Simulation summary

Calculations on an O atom (bonded to 3 In and 1 Ga; 2.72 Å from the defect) at an O vacancy holding two H (charge 0; as two H on metals; the missing O was bonded to 4 In; nearest metals In at 2.1 Å, In at 2.2 Å, In at 2.6 Å, In at 2.6 Å and In at 3.5 Å) in amorphous In-Ga oxide (In:Ga = 2:1) with r2SCAN meta-GGA (remark: not checked against measurements; a learned potential made the glass; with the core hole its sign may differ) yield an initial-state O 1s binding-energy shift (relative to its element's mean in the defect-free film) of 0.27 eV and an initial-state O 1s binding-energy shift (relative to the same atom without the defect) of 0.20 eV.

With r2SCAN+rVV10 with HSE06 band edges + a hydrogenic model with r2SCAN's band mass, we obtain for interstitial P in 2H-MoS2 in P63/mmc (in the growth that favours it most, with chemical potentials relative to the elements of 0 eV for P) (remark: a lower state may be missing; not checked against measurements) a formation energy with Fermi level at valence band top (charge 0) of 3.54 eV.

Calculations on the gas-phase dissociative electron attachment e⁻ + NbEtF4 → NbF4⁻ + C2H5 with B2GP-PLYP-D3(BJ)//ωB97X-D3(BJ) (remark: not checked against measurements) yield a thermochemical threshold energy at 0 K of 0.65 eV.

Calculations on a surface W atom (bonded to H and 10 W; level with the adsorbate-free surface's top heavy atom; one of 2 alike) beside reacted BuSH (split into C4H9S (on W) and H (on W)) on bare W(110) (coverage 0.88 per nm²) with r2SCAN on r2SCAN+rVV10 geometries (remark: other products may be lower) yield a Bader charge of W (ground state) of 0.10 e, a Bader charge of W (with the core hole, counting its charge) of -0.48 e and a range of the initial-state W 4f7/2 shifts over the like atoms (highest less lowest) of 0.09 eV.